Computed values

ordered AlSb0.125As0.875 in F-43m, No. 216, copper interstitial defect (Cu_i), an ordered alloy, with the pure elements as reservoirs by r2SCAN with HSE06 band edges (remark: a lower state may be missing; not checked against measurements) => defect formation energy at mid-gap 1.24 eV, defect charge state q (E_F at midgap) 1 e
ordered In0.25Al0.75P in P-43m, No. 215, gold interstitial defect (Au_i), an ordered alloy, with the pure elements as reservoirs by r2SCAN with HSE06 band edges (remark: a lower state may be missing; not checked against measurements) => defect formation energy at mid-gap 2.29 eV, defect charge state q (E_F at midgap) 1 e